With r2SCAN, we obtain for CsBaErO3 (Cmcm) a distance to the next valence band of 0.00 eV.
With r2SCAN+rVV10, we obtain for Hg2BrF2 (P-1) a distance to the next valence band of 0.06 eV.